First-principles data

The (010) surface of ScHfAu4 (C2/m) (3.5 Å film) was studied in optB88-vdW (remark: doubtful: it includes the strain energy of another functional's geometry), where its surface energy γ equals 1.71 J/m2. Within PET-MAD-S 1.6 (machine-learned potential), an orthorhombic TlI3(001) slab (Pnma, #62) (thickness t = 14.4 Å) is found to have a surface energy γ of 0.10 J/m2. a tetragonal LaZnPO(101) slab (P4/nmm, #129) (thickness t = 3.6 Å) was studied in PET-OMAD-S (machine-learned potential), where its surface energy γ equals 0.56 J/m2. Within HSEsol, the (11-20) surface of Mg4Ag3Sn (R-3m) (11.8 Å film) (remark: doubtful: it includes the strain energy of another functional's geometry) is found to have a surface energy γ of 0.80 J/m2. The (010) surface of V4NiGa (Cmmm) (18.6 Å film) was studied in GGA-PBEsol, where its surface energy γ equals 3.53 J/m2. Within r2SCAN meta-GGA, a monoclinic Cs2WO2F4(010) slab (C2/m, #12) (thickness t = 9.2 Å) is found to have a surface energy γ of 0.25 J/m2. Within PET-OMAD-S (machine-learned potential), a monoclinic AgBO2(001) slab (C2/c, #15) (thickness t = 11.4 Å) is found to have a surface energy γ of 0.67 J/m2. Within r2SCAN meta-GGA, a hexagonal ZrPdAg(10-10) slab (P63/mmc, #194) (thickness t = 12.3 Å) is found to have a surface energy γ of 1.86 J/m2.